Computed values

Mn2Pd4SiGe [Amm2], 1 + 1 superlattice
functional: MACE-MPA-0 (machine-learned potential)
shear modulus (Hill average): 43.55 GPa
Young's modulus (Hill average): 117.0 GPa
highest zone-centre vibration of the computed cell: 339.2 cm⁻¹
Poisson's ratio (Hill average): 0.343
longitudinal speed of sound in a polycrystal: 4.551 km/s
transverse speed of sound in a polycrystal: 2.223 km/s

LaYMgGa [P4mm]
functional: PET-OMat-S (machine-learned potential)
shear modulus (Hill average): 20.81 GPa
Young's modulus (Hill average): 53.63 GPa
elastic constant C11: 57.71 GPa
elastic constant C12: 39.49 GPa
elastic constant C13: 35.48 GPa
elastic constant C33: 47.77 GPa

Tl₂Ag₂SeS [P4mm], 1/1 SL
functional: PET-OMat-S (machine-learned potential)
shear modulus (Hill average): 5.06 GPa
Young's modulus (Hill average): 14.17 GPa
highest zone-centre vibration of the computed cell: 185.2 cm⁻¹
Poisson's ratio (Hill average): 0.400

RbKBa₂P₂ [P4̄m2], 1/1 SL
functional: PET-OMat-S (machine-learned potential)
shear modulus (Hill average): 8.08 GPa
Young's modulus (Hill average): 21.75 GPa
Poisson's ratio (Hill average): 0.346
longitudinal speed of sound in a polycrystal: 3.235 km/s
transverse speed of sound in a polycrystal: 1.570 km/s
elastic Debye temperature: 155.0 K

Cu2AuGaS4 [I-42m]
functional: MACE-MPA-0 (machine-learned potential)
shear modulus (Hill average): 19.75 GPa
Young's modulus (Hill average): 54.39 GPa
elastic constant C11: 88.52 GPa
elastic constant C12: 67.58 GPa
elastic constant C13: 66.45 GPa
elastic constant C33: 86.58 GPa

Hg₂BiSbAs₂ [Pm], 1/1 SL
functional: PET-OMAD-S (machine-learned potential)
shear modulus (Hill average): 10.53 GPa
Young's modulus (Hill average): 27.60 GPa
Poisson's ratio (Hill average): 0.310
longitudinal speed of sound in a polycrystal: 2.046 km/s
transverse speed of sound in a polycrystal: 1.073 km/s
elastic Debye temperature: 119.6 K

CaFe₂Ni₃ [P6/mmm]
functional: SevenNet-0 (machine-learned potential)
shear modulus (Hill average): 52.72 GPa
Young's modulus (Hill average): 138.8 GPa
elastic constant C11: 183.5 GPa
elastic constant C12: 81.67 GPa
elastic constant C13: 95.77 GPa
elastic constant C33: 235.8 GPa

Ca₄Mg₃Cd [Im3̄m]
functional: PET-OMat-S (machine-learned potential)
shear modulus (Hill average): 13.63 GPa
Young's modulus (Hill average): 34.59 GPa
elastic constant C11: 33.38 GPa
elastic constant C12: 20.77 GPa
elastic constant C44: 22.69 GPa
highest zone-centre vibration of the computed cell: 201.0 cm⁻¹

Hf₆SnGeN₂ [C2/m], 2/2 SL
functional: PET-OMat-S (machine-learned potential)
shear modulus (Hill average): 70.45 GPa
Young's modulus (Hill average): 182.9 GPa
Poisson's ratio (Hill average): 0.298
longitudinal speed of sound in a polycrystal: 4.412 km/s
transverse speed of sound in a polycrystal: 2.367 km/s
elastic Debye temperature: 305.8 K

CsLuTe2 [R-3m]
functional: PET-OMat-S+D3(BJ) (machine-learned potential)
shear modulus (Hill average): 18.20 GPa
Young's modulus (Hill average): 45.55 GPa
elastic constant C11: 53.40 GPa
elastic constant C12: 14.63 GPa
elastic constant C13: 20.12 GPa
elastic constant C33: 59.03 GPa

MgZnO2 [P4/mmm], 1 + 1 superlattice
functional: PBEsol+D3(BJ)
shear modulus (Hill average): 104.7 GPa
Young's modulus (Hill average): 263.9 GPa
Poisson's ratio (Hill average): 0.261
longitudinal speed of sound in a polycrystal: 7.733 km/s
transverse speed of sound in a polycrystal: 4.399 km/s
elastic Debye temperature: 691.3 K

WPtAl [P4/nmm]
functional: EAM (force field)
shear modulus (Hill average): 37.45 GPa
Young's modulus (Hill average): 102.8 GPa
elastic constant C11: 191.8 GPa
elastic constant C12: 84.41 GPa
elastic constant C13: 124.4 GPa
elastic constant C33: 162.7 GPa